ordered Cd0.2Hg0.4Zn0.4Se (R3m, no. 160), R3m configuration, 12% heteroatomic pairs; LDA (remark: doubtful: it includes the strain energy of another functional's geometry); energy relative to the R3m order with 0% unlike pairs -0.082 meV/atom
Mn2 P2 Zr1 (I4/mmm, no. 139); BLYP; volume 14.0 Å³/atom
pyrochlore Ca2Ru2O7; r²SCAN; density of states within about 0.4 eV of the Fermi level 0.650 states/eV per atom
Cu1 H6 Ir1 Li2 (P-3m1, no. 164); PBEsol; bulk modulus 40 GPa